Computed values

AlGa7N8 [Cm], substitutional phosphorus impurity at the nitrogen site (site 2 of 6), 1 out of 24; r²SCAN+D3(BJ) (remark: doubtful: it includes the strain energy of another functional's geometry); ΔE_sub 2.5 eV
Al2InN5Sc2 [R3m], substitutional cobalt impurity at the aluminum site (site 2 of 2), 1 out of 8; MACE-MPA-0 (machine-learned potential); ΔE_sub 3.9 eV
B2 AlRu [Pm-3m], substitutional silicon impurity at the aluminum site, 1 out of 16; rev-vdW-DF2 (remark: doubtful: it includes the strain energy of another functional's geometry); ΔE_sub -0.4 eV
Sn2Ge3Si3 [P1], Al substituting for Sn (next to 3 Si and 1 Sn), 1 in 8; PBE; ΔE_sub 0.2 eV
AlBi2Ga [P1], substitutional phosphorus impurity at the bismuth site (site 6 of 6), 1 out of 12; PBE+D3(BJ) (remark: doubtful: it includes the strain energy of another functional's geometry); ΔE_sub -0.8 eV
MnSe [R-3m], substitutional tellurium impurity at the selenium site, 1 out of 14; MACE-MPA-0 (machine-learned potential); ΔE_sub 0.7 eV
PbSSeSn [R3m], substitutional indium impurity at the tin site, 1 out of 7; r²SCAN (remark: doubtful); ΔE_sub -0.1 eV
AsGa2P [C2], substitutional carbon impurity at the phosphorus site (site 3 of 3), 1 out of 9; PBEsol (remark: doubtful: it includes the strain energy of another functional's geometry); ΔE_sub 2.6 eV
AlN3ScY [P3m1], substitutional carbon impurity at the nitrogen site (next to 3 Al and 3 Sc), 1 out of 12; PBEsol (remark: doubtful: it includes the strain energy of another functional's geometry); ΔE_sub 3.9 eV
Pt, substitutional ruthenium dopant, 1 out of 27; MACE-MPA-0 (machine-learned potential); ΔE_sub 0.0 eV
Ta3CN2 [P-6m2], Sb substituting for Ta (next to 6 N), 1 in 12; vdW-DF-C09 (remark: doubtful: it includes the strain energy of another functional's geometry); ΔE_sub 6.2 eV
AlCdGaS4 [P2], substitutional antimony impurity at the cadmium site (site 2 of 2), 1 out of 4; PBE; ΔE_sub 2.7 eV
AlAs, substitutional tellurium impurity at the arsenic site, 1 out of 16; PBEsol (remark: doubtful: it includes the strain energy of another functional's geometry); ΔE_sub 1.1 eV
Co3IrSi4 [R3], substitutional gallium impurity at the silicon site (next to 6 Co, 1 Ir and 6 Si), 1 out of 16; PBE; ΔE_sub 0.5 eV
C3Ta2Ti [C2/m], substitutional oxygen impurity at the carbon site (next to 6 Ta), -0.75% equibiaxial strain in (11-20) ∥ cubic {110}, replacing 1 in every 12; PBE; ΔE_sub -1.9 eV
AlInO3 [R3c], substitutional silicon impurity at the aluminum site, 1 out of 8; PBEsol+D3(BJ) (remark: doubtful: it includes the strain energy of another functional's geometry); ΔE_sub 2.0 eV